{"compound": "orthorhombic Au₅Cu₆Pt", "space_group": "Immm, #71", "system": "neutral Cu monovacancy (V(Cu)) (next to 6 Au, 4 Cu and 2 Pt), 36-site supercell, all Δμ = 0 relative to the elemental phases", "method": "GGA-PBEsol", "formation enthalpy [eV]": 0.89}
{"compound": "trigonal AgLaO₈S₂", "space_group": "P-3m1, #164", "method": "HSE", "strong-absorption onset (α = 10 μm⁻¹) [eV]": 7.524, "reflectance at 589 nm [%]": 5.428, "RI at 589 nm": 1.607, "extinction coefficient at 589 nm": 0.000, "RI at 193 nm": 1.824, "extinction coefficient at 193 nm": 0.008}
{"compound": "rhombohedral WS₂ (tungsten disulfide)", "space_group": "R-3m, #166", "method": "SCAN+rVV10", "D(E) averaged from about 0.4 eV below to about 0.4 eV above EF [states/eV per atom]": 0.391}
{"compound": "monoclinic CCl₂Eu₂N₂", "space_group": "C2/m, #12", "system": "(100)-oriented surface, d_slab = 14.2 Å", "method": "HSE", "EA [eV]": 1.06}
{"compound": "monoclinic Ba₃O₁₃V₄", "space_group": "C2/c, #15", "method": "MS-B86bl", "remark": "doubtful: it includes the strain energy of another functional's geometry", "heat of formation [eV/atom]": -2.64}
{"compound": "tetragonal Cu₂FeNi", "space_group": "P4mm, #99", "system": "(110)-oriented surface, d_slab = 7.1 Å", "method": "rMS-RPBEl", "workfunction [eV]": 4.41}
{"compound": "YRh2GaSi", "space_group": "P4/nmm", "system": "Zr substituting for Y, 1 in 8", "method": "r²SCAN", "D(E) averaged from about 0.4 eV below to about 0.4 eV above EF [states/eV per atom]": 0.460}
{"compound": "orthorhombic Al₆CoFeRu₄", "space_group": "Amm2, #38", "method": "r²SCAN", "remark": "not the ground state", "D(E) averaged from about 0.4 eV below to about 0.4 eV above EF [states/eV per atom]": 0.448, "spin polarization P close to the Fermi level [%]": -24.18, "highest spin moment of any atom [μ_B]": 2.497, "ΔH_mix relative to Fe₅CoAl₆ (Cmmm) and Ru₅CoAl₆ (Cmmm) [meV per atom]": -40.64}
{"compound": "orthorhombic S₄VW", "space_group": "Pmma, #51", "system": "nanosheet, 1-layer", "method": "rev-vdW-DF2", "D(E) averaged from about 0.2 eV below to about 0.2 eV above EF [states/eV per atom]": 0.531}
{"compound": "monoclinic Cl₄MgTl₂", "space_group": "C2/m, #12", "system": "(110)-oriented surface, d_slab = 10.8 Å", "method": "GGA-PBEsol", "EA [eV]": 2.64}
{"compound": "monoclinic Au₂CsF₇", "space_group": "C2/c, #15", "system": "(001)-oriented surface, d_slab = 12.6 Å", "method": "HISS+SOC", "theoretical bandgap [eV]": 5.05}
{"compound": "Sn3Te4", "space_group": "R-3m", "system": "neutral Te-on-Sn antisite (site 2 of 2), 28-atom cell, Sn-rich", "method": "r2SCAN+rVV10", "remark": "doubtful", "formation enthalpy [eV]": 1.29}
{"compound": "In2NP", "space_group": "P3m1", "system": "neutral N vacancy (site 3 of 3), 36-atom cell", "method": "r²SCAN", "mean radial displacement of the defect's first coordination shell (positive outward) [angstrom]": 0.016, "largest atomic shift in the host crystal [angstrom]": 0.593}
{"compound": "monoclinic In₇P₆Sb", "space_group": "Cm, #8", "system": "Pb replacing In (Pb(In)) (site 5 of 7), 1 of 21 replaced", "method": "r2SCAN+rVV10", "remark": "doubtful", "net magnetic moment of the simulation cell (spin only) [μ_B]": 0.250, "highest spin moment of any atom [μ_B]": 0.049}
{"compound": "monoclinic Bi₂O₂S₃Sr₂", "space_group": "C2/m, #12", "system": "P replacing S (P(S)) (10-fold site), 1 of 9 replaced", "method": "HSE", "theoretical largest gap near EF [eV]": 1.853, "theoretical occupied-unoccupied gap [eV]": 0.000}
{"compound": "Mg3Y3PtPd2", "space_group": "P-62m", "system": "(10-10) surface, 19.0 Å film", "method": "HSE", "workfunction [eV]": 3.08}
{"compound": "cubic AlMnPtRh", "space_group": "F-43m, #216", "system": "(110)-oriented surface, d_slab = 6.4 Å", "method": "GGA-PBEsol", "net magnetic moment μ [μ_B/atom]": 1.11}
{"compound": "Hf5Zn", "space_group": "P4/mmm", "system": "(110) surface, 8.9 Å film", "method": "r2SCAN-L", "workfunction [eV]": 4.03}
{"compound": "Mn2FePdNi2", "space_group": "P4mm", "system": "(110) surface, 7.7 Å film", "method": "BEEF-vdW", "workfunction [eV]": 4.60}
{"compound": "hexagonal LaSiZn", "space_group": "P6₃/mmc, #194", "method": "DFT-LDA", "D(E) averaged from about 0.4 eV below to about 0.4 eV above EF [states/eV per atom]": 0.593}
{"compound": "TaRuCu2", "space_group": "I4/mmm", "system": "(100) surface, 9.1 Å film", "method": "DFT-LDA", "workfunction [eV]": 4.81}
{"compound": "Ir2Pt", "system": "(010) film, about 12 Å thick, with Rh for the outermost Ir", "method": "TM", "D(E) averaged from about 0.2 eV below to about 0.2 eV above EF [states/eV per atom]": 1.155}
{"compound": "tetragonal Cu₅In₂Ni", "space_group": "P4/mmm, #123", "system": "neutral In monovacancy (V(In)) (next to 12 Cu), 32-site supercell, all Δμ = 0 relative to the elemental phases", "method": "HSE", "remark": "doubtful: it includes the strain energy of another functional's geometry", "formation enthalpy [eV]": 1.24}
{"compound": "monoclinic Cu₅Ni₃Pt₃W", "space_group": "Cm, #8", "method": "OFR2", "remark": "doubtful: the average over energy may be far from the value at the Fermi level itself, and can even change the other way", "D(E) averaged from about 0.4 eV below to about 0.4 eV above EF [states/eV per atom]": 0.593}
{"compound": "monoclinic BaGeS₄Sr", "space_group": "P2₁/m, #11", "system": "B replacing Ge (B(Ge)), 12.5% B substitution", "method": "r²SCAN", "lattice constant a [angstrom]": 6.768, "unit-cell parameter b [angstrom]": 6.696, "c lattice constant [angstrom]": 8.594, "average of the 4 shortest interatomic distances from the doping site [angstrom]": 1.963, "relative variation of the volume per atom [%]": -1.559}
{"compound": "monoclinic AuGeLa₂", "space_group": "P2₁/m, #11", "system": "neutral antisite La on the Au sublattice (La(Au)), 32-site supercell", "method": "GGA-PBEsol", "D(E) averaged from about 0.4 eV below to about 0.4 eV above EF [states/eV per atom]": 0.939}
{"compound": "orthorhombic AlGa₂N₂P", "space_group": "Imm2, #44", "system": "neutral Al monovacancy (V(Al)), 30-site supercell, all Δμ = 0 relative to the elemental phases", "method": "HSE", "formation enthalpy [eV]": 3.99}
{"compound": "monoclinic Ag₂S₃Se", "space_group": "Cc, #9", "method": "HSE", "theoretical bandgap [eV]": 2.58}
{"compound": "tetragonal CaSr₈", "space_group": "I4/mmm, #139", "system": "(100)-oriented surface, d_slab = 12.4 Å", "method": "r2SCAN+rVV10", "workfunction [eV]": 2.67}
{"compound": "TeP2O6ClF", "space_group": "P3", "method": "HLE16", "remark": "doubtful", "electron band mass [m_0]": 3.14}
{"compound": "monoclinic Mg₅SSe₅Sr", "space_group": "Cm, #8", "method": "HSE", "remark": "doubtful", "electron band mass [m_0]": 0.38}
{"compound": "trigonal As₃GaIn₇P₅", "space_group": "P3m1, #156", "system": "neutral P monovacancy (V(P)) (site 3 of 5), 48-site supercell", "method": "GGA-PBEsol", "theoretical occupied-unoccupied gap [eV]": 0.000}